When ordered ZnTe0.5Se0.5 (R3m) is calculated with QSGW, the calculated E_g is 2.27 eV. When ZnTe0.5Se0.5 (alloy, F-43m) is measured, the band gap is 2.12 eV. When a neutral Te vacancy in Bi4GeTe7 (P-3m1) is calculated with r²SCAN+D4, the total magnetic moment change ΔM upon vacancy formation is 0.00 μ_B.